{"compound": "zincblende GaAs", "system": "vacant Ga site, charge -1, spin 1, about C3v symmetry, nucleus: As with 4 Ga at 2.45 to 2.47 Å, 4.12 Å from the atom with the most spin, mean of 3 alike", "method": "r2SCAN on HSE06 geometries", "remark": "probably depends on the cell's size", "arsenic-75 quadrupolar coupling constant C_Q [MHz]": 8.55, "atomic spin population (Voronoi partitioning) [electrons]": 0.031}